First-principles data

## TaAlRu3 (Cmcm)
PBEsol results
lowest zone-center optical phonon frequency (negative if imaginary): 76.65 cm^-1

## Ag2SnGeAs2 (P1), lattice parameters set to Au2SnGeAs2 values
PBEsol results
avg. NN distance rNN: 2.498 Å
mean distance d_avg of the 4 nearest atoms from the Ag site: 2.547 Å

## CdSnSiO5 (C2/c)
AK13 results
theoretical lowest direct band-gap energy E_dir: 3.838 eV

## Sr3AsP (P3m1)
r2SCAN results
remark: doubtful: it relaxed to a cell whose proportions differ from the given one's by over 8%
cell volume per atom: 32.7 Å3/atom

## BaAuSn (P63/mmc)
PBEsol+D3(BJ) results
remark: doubtful: it includes the strain energy of another functional's geometry
ΔEf: -0.66 eV per atom

## KSbS2 (C2/c)
PBEsol results
ΔEf: -0.76 eV per atom

## RbLiZnF6 (P312), on the lattice of RbLiHgF6
PBEsol results
remark: doubtful: a missing or small moment may come from starting with too little spin, or none
lowest zone-center optical phonon frequency (negative if imaginary): 53.19 cm^-1

## Mg2V3O8 (P63mc)
HISS results
remark: doubtful: the cells may differ in a second way, such as a distortion that only some of them made, so their differences needn't come from the stated change
cell volume per atom: 10.4 Å3/atom